{"compound": "TiO (titanium monoxide)", "space_group": "P-6m2, hexagonal", "method": "SCAN", "remark": "doubtful: it includes the strain energy of another functional's geometry", "formation enthalpy [eV per atom]": -2.8, "experiment": "TiO (α): formation enthalpy -542.66 kJ/mol, or -2.8122 eV/atom (298 K)"}
{"compound": "SnWS5", "space_group": "I4mm, tetragonal", "method": "DFT (PBE)", "remark": "doubtful: it includes the strain energy of another functional's geometry", "formation enthalpy [eV per atom]": -0.1}